Computed values

When PtCu6Ag (space group P4/mmm) is calculated with r²SCAN, the real part ε_1 of the complex permittivity for 633 nm light is -13 and the imaginary part of the dielectric constant at a wavelength of 633 nm is 14.
When BiAg2Mg2 (space group P4/mbm) is calculated with r²SCAN, the real part ε_1 of the complex permittivity for 633 nm light is -21 and the imaginary part of the dielectric constant at a wavelength of 633 nm is 24.
We ran r2SCAN+rVV10 on ZnTe5 (space group Cmmm) and found that its real part ε_1 of the complex permittivity for 633 nm light is -21 and its imaginary part of the dielectric constant at a wavelength of 633 nm is 17.
We ran r²SCAN on Zn2Ir3Ti (space group Cmmm) and found that its real part ε_1 of the complex permittivity for 633 nm light is 12 and its imaginary part of the dielectric constant at a wavelength of 633 nm is 22.
When In5PdCa (space group P4/mmm) is calculated with r²SCAN, the real part ε_1 of the complex permittivity for 633 nm light is -20 and the imaginary part of the dielectric constant at a wavelength of 633 nm is 24.
We ran r²SCAN on Zn2AgMo (space group P4/mmm) and found that its real part ε_1 of the complex permittivity for 633 nm light is 0.14 and its imaginary part of the dielectric constant at a wavelength of 633 nm is 22.
We ran r²SCAN on Zn2Ag3La (space group Cmcm) and found that its real part ε_1 of the complex permittivity for 633 nm light is -9.0 and its imaginary part of the dielectric constant at a wavelength of 633 nm is 18.
We ran r²SCAN on AlVZr2N (space group P4/mmm) and found that its real part ε_1 of the complex permittivity for 633 nm light is 4.8 and its imaginary part of the dielectric constant at a wavelength of 633 nm is 22.
We ran r2SCAN+rVV10 on SiAsPo3 (space group R-3) and found that its real part ε_1 of the complex permittivity for 633 nm light is 8.1 and its imaginary part of the dielectric constant at a wavelength of 633 nm is 35.
When SnHfSe4 (space group P2/m) is calculated with r2SCAN+rVV10, the real part ε_1 of the complex permittivity for 633 nm light is 9.3 and the imaginary part of the dielectric constant at a wavelength of 633 nm is 9.6.
We ran r²SCAN on AlRu5Ti2B2 (space group P4/mbm) and found that its real part ε_1 of the complex permittivity for 633 nm light is 14 and its imaginary part of the dielectric constant at a wavelength of 633 nm is 25.
When In4AuPd5 (space group P4/mmm) is calculated with r²SCAN, the real part ε_1 of the complex permittivity for 633 nm light is -7.7 and the imaginary part of the dielectric constant at a wavelength of 633 nm is 8.2.
We ran r²SCAN on Ga2Rh4CoFe (space group P4/mmm) and found that its real part ε_1 of the complex permittivity for 633 nm light is 6.0 and its imaginary part of the dielectric constant at a wavelength of 633 nm is 24.
When Y3Cu4Ge2 (space group P-62m) is calculated with r²SCAN, the real part ε_1 of the complex permittivity for 633 nm light is 5.2 and the imaginary part of the dielectric constant at a wavelength of 633 nm is 15.
We ran r²SCAN on Co4TbB (space group P6/mmm) and found that its real part ε_1 of the complex permittivity for 633 nm light is -5.8 and its imaginary part of the dielectric constant at a wavelength of 633 nm is 23.
We ran r2SCAN+rVV10 on InY2S (space group R3m) and found that its real part ε_1 of the complex permittivity for 633 nm light is -0.47 and its imaginary part of the dielectric constant at a wavelength of 633 nm is 16.